Simulation summary

When Li3VS4 (P-43m) is calculated with r2SCAN+rVV10, the energy above hull (E_hull) is 33 meV atom⁻¹, the atomization energy per atom is 3.99 eV per atom and the density is 1.64 g/cm^3.

When LaYAl2 (Amm2) is calculated with r²SCAN, the per-atom electron population of the occupied La(5d) states is 2.2, the occupied La 5d band center relative to the Fermi level is -1.32 eV, the per-atom electron population of the occupied La(4f) states is 0.1, the occupied La 4f band center relative to the Fermi level is -0.89 eV, the per-atom electron population of the occupied Y(4d) states is 1.8 and the occupied Y 4d band center relative to the Fermi level is -1.27 eV.

We ran r2SCAN+U on CsCoF6 (C2/m) and found that its minimum Co–F interatomic distance is 1.75 Å and its minimum Cs–F interatomic distance is 3.19 Å.

We ran r²SCAN on MgRhAuZn (F-43m) and found that its per-atom electron population of the occupied Rh(4d) states is 8.9, its occupied Rh 4d band center relative to the Fermi level is -2.21 eV, its per-atom electron population of the occupied Au(5d) states is 9.8, its occupied Au 5d band center relative to the Fermi level is -5.48 eV, its per-atom electron population of the occupied Zn(3d) states is 10 and its occupied Zn 3d band center relative to the Fermi level is -7.54 eV.